Formula & Case & Functional & Remark & Result \\
\hline
slab model of the cubic ZrO2 (110) surface (Fm-3m, free-standing, 5 cation layers) & symmetry-restricted, without adsorbates & r2SCAN on r2SCAN+rVV10 geometries & not checked against measurements; keeps its phase only while its symmetry is held & surface energy (mean of both faces) 1.6 J/m²; energy relative to the bulk monoclinic (P21/c) phase 899.7 meV per cation; magnitude of the difference between its faces' vacuum levels 0.00 eV \\
a free-standing (010) film of 4 cation layers cut from polar orthorhombic (Pmn21) HfO2 & indexed on a 3.4 × 5.1 × 3.8 Å cell, bare & PBEsol on r2SCAN+rVV10 geometries & not checked against measurements & surface energy (mean of both faces) 1.0 J/m²; energy relative to the bulk monoclinic (P21/c) phase 513.1 meV per cation; energy of the crystal that it was cut from relative to the bulk monoclinic (P21/c) phase 115.1 meV per cation; magnitude of the difference between its faces' vacuum levels 0.00 eV \\
free-standing (001) slab of monoclinic (P21/c) Hf0.5Zr0.5O2 with 6 cation layers & alternating Hf and Zr planes, 1 HCl adsorbed per 27 Å² cell on each surface & r2SCAN+rVV10 & not checked against measurements & surface energy (mean of both faces, relative to the crystal and free HCl at 0 K) 0.6 J/m²; energy relative to the bulk monoclinic (P21/c) phase and free HCl at 0 K 165.0 meV per cation; energy of the crystal that it was cut from relative to the bulk monoclinic (P21/c) phase 0.4 meV per cation; energy change from the bare film (per HCl taken up, negative if favorable) -2.208 eV \\